| Crystal | Case | Theory | Remark | Result |
|---|---|---|---|---|
| amorphous Ga-Zn mixed oxide with a molar Ga-to-Zn ratio of 1:1 | O atom (bonded to 2 Ga and 1 Zn; 3.16 Å from the defect) at an O vacancy (charge +2; the missing O was bonded to 2 Ga and 1 Zn; nearest metals Ga at 2.0 Å, Ga at 2.1 Å, Zn at 2.1 Å, Ga at 2.2 Å and Ga at 3.2 Å) | r2SCAN meta-GGA | such values missed their lab check; a learned potential made the glass; includes a lasting rearrangement of the glass | ¹⁷O QCC (C_Q) 5.15 MHz; EFG tensor asymmetry 0.79 |
| amorphous In-Ga mixed oxide with a molar In-to-Ga ratio of 2:1 | O atom (bonded to 2 In and 2 Ga; 2.32 Å from the defect) at an O vacancy (charge +2; the missing O was bonded to 2 In and 2 Ga; nearest metals In at 1.8 Å, Ga at 2.1 Å, In at 2.2 Å, Ga at 2.6 Å and Ga at 3.4 Å) | r2SCAN meta-GGA | such values missed their lab check; a learned potential made the glass; includes a lasting rearrangement of the glass | ¹⁷O QCC (C_Q) 1.76 MHz; EFG tensor asymmetry 0.33 |
| amorphous 2:1:1 indium-gallium-zinc oxide | O atom (neighbours Ga at 1.93 Å (which has 4 O), Zn at 1.95 Å (4 O), In at 2.14 Å (6 O); 2.53 Å from the defect) at an O vacancy holding one H (charge -1; as H on metal; the missing O was bonded to 1 In, 1 Ga and 1 Zn; nearest metals Zn at 1.5 Å, Ga at 1.8 Å, In at 2.0 Å, Ga at 2.7 Å and Zn at 3.5 Å) | HSE06 on r2SCAN geometries | such values missed their lab check; a learned potential made the glass; the structure isn't a minimum in HSE06; it may ionize in a larger cell; metals trap two of the electrons, and in HSE06 such forms are almost never as stable as charge +1 | ¹⁷O QCC (C_Q) 4.38 MHz; EFG tensor asymmetry 0.30 |
| amorphous In-Zn mixed oxide with a molar In-to-Zn ratio of 1:2 | O atom (bonded to 4 Zn; 3.21 Å from the defect) at interstitial H (charge +1; as a hydroxyl; nearest metals Zn at 2.3 Å, Zn at 2.5 Å, Zn at 2.5 Å, In at 2.6 Å and Zn at 2.7 Å) | HSE06 on r2SCAN geometries | such values missed their lab check; a learned potential made the glass | ¹⁷O QCC (C_Q) 2.25 MHz |